DFT results

According to HSE06, Na$_2$HgSnS$_2$Te$_2$ (Fmm2, #42) has a calculated minimum vertical band gap of 0.970 eV. At the PBEsol+DMFT level, Sc$_6$IrCo$_5$ (Cmmm, #65) shows a largest long-lived d-shell local moment in the paramagnetic state of 0.225 Bohr magnetons, a largest instantaneous d-shell magnetic moment of 1.418 Bohr magnetons and a mass enhancement m*/m of 1.432. At the mTASK level, Nb3Mo2VC2N4 (Cm) shows a near-Fermi-level density of states (DOS, window half-width ≈ 0.4 eV) of 0.361 states/eV per atom. At the HSE06 level, VPt2Se3Te3 (Cm) shows a highest spin magnetic moment among all atomic sites of 1.942 Bohr magnetons. According to r2SCAN+D3(BJ), TiTeSe2 (Pm) (+3.6% uniaxial strain along [100]) (remark: doubtful) has a longest Ti–X distance (X = first-shell neighbor) of 3.301 Å. At the PBEsol+D3(BJ) level, BiAsSe$_3$ (P2$_1$/m, #11) (remark: doubtful: it includes the strain energy of another functional's geometry) shows an E$_f$ of -0.2 eV per atom. According to r2SCAN-L, CsIn$_3$ (I$\bar{4}$m2, #119) (uniaxial [001] strain of -1.5%, laterally clamped) (remark: doubtful: the gap is so narrow that the bands may be crossed or inverted) has a calculated minimum vertical band gap of 0.277 eV. At the SCAN level, SbTeO (I4/mmm, #139) shows a calculated VBM–CBM gap of 0.0 eV. At the PBEsol level, FeCoPd$_4$Ni$_{10}$ (C2/m, #12) (-1% strain applied along the [010] axis) shows a calculated VBM–CBM gap of 0.0 eV. At the rMS-RPBEl level, MnTaSe$_3$ (P2$_1$/m, #11) shows a net spin moment of 0.0 Bohr magnetons per atom. At the MACE-MPA-0 (machine-learned potential) level, Ti$_2$WMn$_3$ (P4/mmm, #123) shows an elastic tensor component C$_{44}$ of 71.29 GPa, a Voigt-Reuss-Hill Poisson ratio ν$_{VRH}$ of 0.325, an isotropic aggregate V$_P$ of 6.092 km/s, a polycrystalline shear wave velocity of 3.103 km/s and a Θ$_D$ (elastic) of 436.9 K. According to PBEsol, Sc2C (P-3m1) (at 16 GPa) (remark: doubtful: two programs disagree under PBEsol) has an Im(ñ) at 589 nm of 1.955. At the GW (G0W0 from r2SCAN) level, Ga8Se5S3 (P3m1) shows a calculated VBM–CBM gap of 2.4 eV. At the HSE06 level, V6Cr2Mo3In (Immm) shows a volume per atom of 14 Å³/atom. At the PBEsol level, Hf$_2$VGe$_2$ (P4/mbm, #127) shows a volume per atom of 17 Å³/atom. At the r2SCAN level, L12 MnPt3 (Pm-3m) shows a Θ$_D$ (elastic) of 314.1 K.